Calculations on chlorine on the carbon site in 4H-CSi (P6_3mc, hexagonal) (4H polytype, charge +2, spin 1/2, on the hexagonal site of C, about Cs symmetry, nucleus: Si with 4 C at 1.89 to 1.91 Å and 1 Si at 2.63 Å, 2.63 Å from the atom with the most spin) with PBEsol on HSE06 geometries (remark: rough, as it's sensitive to the k-mesh; the isotropic part lacks core polarization) yield a Si-29 contact hyperfine constant of -1.99 MHz and a ²⁹Si anisotropic hyperfine parameter b (with A∥ = a + 2b) of -1.33 MHz. Calculations on CH2CH* → C2H2* + H* on W(110) with harmonic transition-state theory on r2SCAN+rVV10//rev-vdW-DF2 (remark: the same calculation in rev-vdW-DF2 missed its lab check on barriers) yield a log10 of the forward rate constant in s⁻¹ at 200 °C of 12.6, a log10 of the forward rate constant in s⁻¹ at 300 °C of 12.7, a log10 of the forward rate constant in s⁻¹ at 400 °C of 12.7 and a 300 °C reverse rate constant per site at unit coverages, log10(k/s⁻¹) of -1.1. Calculations on an isolated H⁰–Mg⁰ atom pair (ΔE = E_pair − ΣE_atom, lowest electronic state identified) with scalar-relativistic MP2 (remark: not checked against measurements) yield a V(r = 1.2 Å) of 1.068 eV, a V(r = 1.3 Å) of 0.022 eV and a V(r = 1.4 Å) of -0.641 eV. Calculations on HfCp(NMe2)3 adsorbed on Si(100)-(2×1), with one OH and one H on each dimer, and every OH on the same side of the row (undissociated, 0.85 molecules/nm²) with rev-vdW-DF2//r2SCAN+rVV10 (remark: not checked against measurements) yield an adsorption energy (negative if bound) of -0.88 eV.